We ran DFT-HSE06 on the N interstitial (N(i)) in monoclinic HZO in Pc (polar orthorhombic phase, Hf and Zr in alternate (001) planes, charge 0, spin 1/2, about C1 symmetry, nucleus: O with 2 Hf at 2.06 to 2.16 Å and 1 Zr at 2.11 Å, 2.59 Å from the atom with the most spin) and found that its net p spin on the atom (in its PAW sphere) is 0.023 electrons.
When the aqueous cleavage of the Si-O bond of SiF3-OSi(OH)3 (a cluster model of SiO2) by OH⁻ with N(CH3)4⁺ (3 further explicit waters, etchant at 1 mol/L, its parts already together, associative path) is calculated with PBE0-D3(BJ)/SMD//B3LYP-D4 (remark: this method missed its lab check), the Gibbs energy of the third intermediate relative to the separated reactants (adduct, 25 °C) is -32.6 kJ/mol and the Gibbs energy of the product complex relative to the separated reactants (25 °C) is -83.4 kJ/mol.
When gaseous SnCl3(OH) (name: trichloro(hydroxo)tin) is calculated with B2GP-PLYP-D3(BJ)//ωB97X-D3(BJ) (remark: not checked against measurements), the vertical ionization energy is 11.97 eV, the adiabatic ionization energy is 11.19 eV, the vertical electron affinity is 1.03 eV, the adiabatic electron affinity is 2.25 eV and the anion vertical detachment energy is 3.65 eV.
When Al3Ti thermal ALD with alternating TiF4 and Al(C2H5)3 pulses, TiF4 first, on Al-terminated Al3Ti(110) (doses: 10 Pa for 2 s then 100 Pa for 10 s, with 5 s purges) is calculated with a mean-field microkinetic model on rev-vdW-DF2 (worse than guessing on published processes) (remark: this model missed its lab check; saturation is unsure, as dense layers rebuild the surface; growth, with solid C favoured; the amount may depend on the film's assumed reach; the co-reactant alone keeps depositing its own metal; the outcome rests on a by-product's vapour pressure, which is very unsure), the net Al growth per cycle (400 °C) is 3.6 atoms/nm² and the net Ti growth per cycle (400 °C) is 1.2 atoms/nm².
We ran ωB97M-V/SMD//B3LYP-D4 on the fifth intermediate in the aqueous cleavage of the Si-N bond of Si(NH2)2F-NHSiH3 (a cluster model of silicon nitride) by water (4 further explicit waters, in pure water, associative path; at this point: adduct) and found that its Si-N Wiberg bond order (bond to the leaving group) is 0.39, its intrinsic atomic orbital charge on the central Si is 1.80 e, its intrinsic atomic orbital charge on the leaving N is -0.93 e and its Si-O Wiberg bond order (new bond) is 0.92.
When a free-standing (110) film of 5 cation layers cut from zinc blende (F-43m) AlN (indexed on a 4.4 × 4.4 × 4.4 Å cell, bare) is calculated with r2SCAN+rVV10 (remark: not checked against measurements), the surface stress along the cell's 3.08 Å edge (positive if tensile) is -1.89 N/m, the surface stress perpendicular to the cell's 3.08 Å edge (positive if tensile) is 0.15 N/m and the magnitude of the shear surface stress along the cell's 3.08 Å edge is 0.01 N/m.
We ran DFT-r2SCAN on wz-AlN:Ca,Zr with 8.33% Ca and 8.33% Zr as percentages of all cation sites ((0001) film at +2% biaxial strain, one quasi-random Al40Ca4Zr4N48 cell) (remark: not checked against measurements) and found that its static permittivity perpendicular to c (at fixed strain) is 9.41 and its static permittivity along c (at fixed strain) is 11.98.
When the oxidation of the In–Sb bond in the InSb cluster model InCl2(H2O)-SbH2 by Br2 in aqueous solution (3 further explicit waters, etchant at 1 mol/L, one-step oxidation) is calculated with r2SCAN-D4/SMD//B3LYP-D4 (remark: this method missed its lab check; the change with temperature is unreliable; rough, as its top isn't a saddle; B3LYP-D4 and ωB97M-V disagree, so the saddle may be misplaced; the metal has fewer neighbors than in many solids, so may react far more easily than its film; the metal may hold too few waters; ωB97M-V's barriers on metals are below measured ones), the log10 of the Eyring rate per bond in s⁻¹ (80 °C, 1 mol/L of etchant) is 10.0.
When the reaction SiH4(g) → SiH3* + H* (dissociative adsorption) at the two atoms of one dimer (bare Si and bare Si) on clean silicon (001) 2×1 surface with one tin atom in the nearest like top-layer site not bonded to the site (2.36 nm² cell) is calculated with rev-vdW-DF2//r2SCAN+rVV10 (remark: r2SCAN+rVV10 missed its lab check on barriers), the activation barrier (from the adsorbed state) is 0.31 eV, the transition-state energy (relative to the separated reactants) is -0.01 eV, the reverse barrier is 1.98 eV and the overall barrier (largest rise from any state to a later one) is 0.31 eV.
We ran r2SCAN+rVV10 on rescaled PBEsol geometries on the (320) face of cubic ruthenium aluminide in Pm-3m (unreconstructed, vicinal to (110), second lowest-energy edge termination in PBEsol at midway chemical potentials, whose least coordinated atom is Ru with 8 neighbours, with 0.5 fewer Al atoms per period than the crystal and its terraces would have) (remark: not checked against measurements; run without spin, though a magnetic state lies lower) and found that its surface energy (chemical potentials midway between the pure elements' limits) is 3.31 J/m2.
We ran HSE06 ΔSCF on r2SCAN+rVV10 geometries on an Al atom (bonded to 3 Cl, and to F of the surface) of intact adsorbed AlCl3 on a-Al2O3 (7.2 F/nm²) (coverage 0.90 per nm²) (remark: its lab check passed, but had no case like this; one small patch, and a learned potential made the glass; the surface is metastable, as it has a lower form; a bond of the surface opens) and found that its core-level Al 2p3/2 binding-energy shift (relative to the substrate's own line) is 0.52 eV.
When polar Pca2₁ Hf0.5Zr0.5O2 containing Ca on 3.12% of cation sites together with compensating O-site vacancies on 1.56% of O sites ((111) film at -3% biaxial strain, one quasi-random Zr16Hf15CaO63 cell, single domain, axis 1 the long one and 3 along the polarization as counted from fluorite) is calculated with DFT-r2SCAN (remark: not checked against measurements), the piezoelectric constant e33 is -2.08 C/m², the piezoelectric constant e31 is -0.93 C/m², the piezoelectric constant e32 is -2.00 C/m², the piezoelectric constant e15 is -0.10 C/m² and the piezoelectric constant e24 is 0.77 C/m².
When a free-standing HfO2 slab (parent phase: polar orthorhombic Pca21, orientation: (011), cation layers: 8) (polar axis c, with 3 HF taken up on each face per 37 Å² cell) is calculated with r2SCAN+rVV10 (remark: not checked against measurements), the spacing between cation layers 1 and 2 (counted from the polarization's positive face) is 1.657 Å, the spacing between cation layers 2 and 3 (counted from the polarization's positive face) is 1.821 Å, the spacing between cation layers 3 and 4 (counted from the polarization's positive face) is 1.789 Å, the spacing between cation layers 4 and 5 (counted from the polarization's positive face) is 1.802 Å, the spacing between cation layers 5 and 6 (counted from the polarization's positive face) is 1.776 Å and the spacing between cation layers 6 and 7 (counted from the polarization's positive face) is 1.789 Å.
When the SiCl3⁺ + Co(CO)2 + 2e⁻ fragmentation channel of gas-phase Co(SiCl3)(CO)2 under electron impact is calculated with ωB97M-V//ωB97X-D3(BJ) (remark: not checked against measurements; the double hybrid and the other functionals disagree; a ground state's spin is unsure), the thermochemical threshold energy at 0 K is 10.06 eV.
When a Zn atom (bonded to 4 O; 3.36 Å from the defect) at interstitial H (charge -1; as a hydroxyl; nearest metals Zn at 2.5 Å, In at 2.7 Å, Ga at 2.9 Å, In at 3.0 Å and In at 3.0 Å) in a-InGaZnO4 (cooling rate 270 K/ps) is calculated with DFT-r2SCAN (remark: not checked against measurements; a learned potential made the glass; it may ionize in a larger cell; metals trap two of the electrons, and in HSE06 such forms are almost never as stable as charge +1; without the cell's charged background, about 0.2 eV higher per unit of positive charge; with the core hole its sign may differ), the initial-state Zn 1s binding-energy shift (relative to its element's mean in the defect-free film) is 0.09 eV and the initial-state Zn 1s binding-energy shift (relative to the same atom without the defect) is 0.05 eV.
When the Cl–Zr pair (neutral atoms, isolated) (lowest electronic state found, relative to the separate atoms) is calculated with scalar-relativistic r2SCAN (remark: not checked against measurements; r2SCAN's free Zr atom has a configuration that isn't the lowest in CCSD(T)), the interaction energy (0.9 Å apart) is 189.9 eV, the interaction energy (1 Å apart) is 122.5 eV, the interaction energy (1.1 Å apart) is 79.64 eV, the interaction energy (1.2 Å apart) is 52.23 eV, the interaction energy (1.3 Å apart) is 33.77 eV and the interaction energy (1.4 Å apart) is 20.96 eV.